Computed values

compound	space group	functional	result
ZrOsIrAl	#216	r2SCAN meta-GGA	density 13.29 g/cm³; energy above competing phases 17 meV/atom; cohesive energy 6.95 eV/atom
CuMgZnTe3(11-8) surface	#12	r²SCAN+rVV10	work function 5.02 eV
ThTeSe	#62	r²SCAN+rVV10	theoretical band gap 0.28 eV
Mg3ZnO4	#139	HSE06 hybrid DFT	theoretical least direct gap 5.39 eV